Calculated properties

- clean α-Al2O3(0001), surface Al atom (bonded to 3 O, and to F of the adsorbate; 0.4 Å above the adsorbate-free surface's top heavy atom) beside intact adsorbed BF3, surface coverage 0.73 nm⁻²: r2SCAN on r2SCAN+rVV10 geometries (remark: partly dissociated, with a bond stretched by over 18%) Al Bader charge (ground state) 2.48 e, Q_Bader of Al (final state, incl. core-hole charge) 2.99 e